Simulation summary

When B2CSe [I-42d] is calculated with DFT-HSE06, the formation energy per atom is 0.0 eV per atom.

We ran DFT-HSE06 on Lu₂MoO₆ [I4̄2m, tetragonal] and found that its calculated minimum direct energy gap is 5.275 eV.